- CoCu5Pd3 [Imm2], at 20 GPa: PBEsol+DMFT largest long-lived d-shell local moment in the paramagnetic state 1.646 Bohr magnetons, maximum instantaneous local moment of a d shell 1.841 Bohr magnetons
- MnTiHfCa3O9 [P3m1, trigonal]: PBEsol+DMFT largest long-lived d-shell local moment in the paramagnetic state 2.914 Bohr magnetons, maximum instantaneous local moment of a d shell 3.121 Bohr magnetons
- MoHfS2Te2 [P-6m2, hexagonal]: PBEsol+DMFT largest long-lived d-shell local moment in the paramagnetic state 0.139 Bohr magnetons, maximum instantaneous local moment of a d shell 1.789 Bohr magnetons, quasiparticle mass enhancement 1.056
- Co2TaY2 [Immm, orthorhombic]: PBEsol+DMFT largest long-lived d-shell local moment in the paramagnetic state 0.140 Bohr magnetons, maximum instantaneous local moment of a d shell 1.436 Bohr magnetons, quasiparticle mass enhancement 1.188
- Ga3Pd2 [P63/mmc, hexagonal], in the unit cell of Pd2Sn3: PBEsol+DMFT largest long-lived d-shell local moment in the paramagnetic state 0.007 Bohr magnetons, maximum instantaneous local moment of a d shell 0.718 Bohr magnetons, quasiparticle mass enhancement 1.009
- CoCuAl5 [R3m]: PBEsol+DMFT largest long-lived d-shell local moment in the paramagnetic state 0.331 Bohr magnetons, maximum instantaneous local moment of a d shell 1.387 Bohr magnetons, quasiparticle mass enhancement 1.425
- CuNa2SbS4 [Amm2, orthorhombic], (001) in-plane biaxial strain of +3%: PBEsol+DMFT largest long-lived d-shell local moment in the paramagnetic state 0.057 Bohr magnetons, maximum instantaneous local moment of a d shell 0.398 Bohr magnetons, quasiparticle mass enhancement 1.015
- MnHf2Mg2 [I4/mmm, tetragonal]: PBEsol+DMFT largest long-lived d-shell local moment in the paramagnetic state 0.143 Bohr magnetons, maximum instantaneous local moment of a d shell 1.792 Bohr magnetons, quasiparticle mass enhancement 1.084
- Ni4Fe3Ta2 [C2/m, monoclinic]: PBEsol+DMFT largest long-lived d-shell local moment in the paramagnetic state 1.244 Bohr magnetons, maximum instantaneous local moment of a d shell 2.100 Bohr magnetons, quasiparticle mass enhancement 2.186
- GaPdLa [P-6m2, hexagonal]: PBEsol+DMFT largest long-lived d-shell local moment in the paramagnetic state 0.017 Bohr magnetons, maximum instantaneous local moment of a d shell 0.739 Bohr magnetons, quasiparticle mass enhancement 1.006
- Co2RhTi [P4/mmm, tetragonal]: PBEsol+DMFT largest long-lived d-shell local moment in the paramagnetic state 0.408 Bohr magnetons, maximum instantaneous local moment of a d shell 1.594 Bohr magnetons, quasiparticle mass enhancement 1.605
- HfVS2Se2 [P-3m1], on the lattice of HfTaS2Se2: PBEsol+DMFT largest long-lived d-shell local moment in the paramagnetic state 0.921 Bohr magnetons, maximum instantaneous local moment of a d shell 1.984 Bohr magnetons, quasiparticle mass enhancement 1.903
- CaLaCo4As4 [P4/mmm]: PBEsol+DMFT largest long-lived d-shell local moment in the paramagnetic state 0.448 Bohr magnetons, maximum instantaneous local moment of a d shell 1.432 Bohr magnetons, quasiparticle mass enhancement 1.749
- ReFe2Si [Fm-3m]: PBEsol+DMFT largest long-lived d-shell local moment in the paramagnetic state 1.124 Bohr magnetons, maximum instantaneous local moment of a d shell 1.926 Bohr magnetons
- AuTi3 [Pm-3n, cubic], in the unit cell of Zr3Au: PBEsol+DMFT largest long-lived d-shell local moment in the paramagnetic state 0.410 Bohr magnetons, maximum instantaneous local moment of a d shell 1.730 Bohr magnetons, quasiparticle mass enhancement 1.389
- Ni4PdCo3 [Cm, monoclinic]: PBEsol+DMFT largest long-lived d-shell local moment in the paramagnetic state 1.205 Bohr magnetons, maximum instantaneous local moment of a d shell 1.741 Bohr magnetons, quasiparticle mass enhancement 2.727